compound & symmetry & case & method & remark & result \\
\hline
amorphous indium zinc oxide with an atomic In:Zn ratio of 1:1 & - & O atom (bonded to 2 In and 2 Zn; 3.55 Å from the defect) at an O vacancy (charge 0; the missing O was bonded to 4 In; nearest metals In at 1.9 Å, In at 2.1 Å, In at 2.2 Å, In at 2.4 Å and Zn at 3.5 Å) & r2SCAN meta-GGA & such values missed their lab check; a learned potential made the glass; it may ionize in a larger cell & oxygen-17 quadrupolar coupling C_Q -4.08 MHz; asymmetry η$_{Q}$ of the quadrupole coupling tensor 0.70 \\
2H-MoS2 & P63/mmc & C on S's site next to Ti on Mo's site, 2H polytype, at the measured lattice, charge -1, Cs symmetry, local vibrational mode: the highest of 3 & r2SCAN meta-GGA & - & ω$_{harm}$ 651 cm-1; vibrational frequency in the harmonic approximation with the defect's C labelled as ¹³C rather than ¹²C 629 cm-1 \\
4H-silicon carbide & P6$_{3}$mc, #186 & tungsten incorporated on the carbon sublattice, 4H polytype, hexagonal (h) C site, neutral, W relaxed off the site, like an interstitial beside a vacancy, 1e20 defects/cm³, averaged over directions & r2SCAN + T-matrix and Boltzmann transport & this method missed its lab check & phononic thermal conductivity k$_{ph}$ at 200 K 143 W m⁻¹ K⁻¹; phononic thermal conductivity k$_{ph}$ at 400 K 81.7 W m⁻¹ K⁻¹; phononic thermal conductivity k$_{ph}$ at 600 K 62.0 W m⁻¹ K⁻¹ \\
Ga-As bond-breaking step in wet etching of GaAs (modeled by the GaCl$_{2}$(H$_{2}$O)-AsH$_{2}$ cluster) by liquid water & - & 3 further explicit waters, in pure water, hydrolysis & ωB97M-V/C-PCM//B3LYP-D4 & this method missed its lab check; the change with temperature is unreliable; the metal has fewer neighbors than in many solids, so may react far more easily than its film; the metal may hold too few waters; ωB97M-V's barriers on metals are below measured ones & log10 of the Eyring rate constant per bond (s⁻¹) in pure water at 80 °C 1.0; log10 of the Eyring rate constant per bond (s⁻¹) in pure water at 160 °C 1.5 \\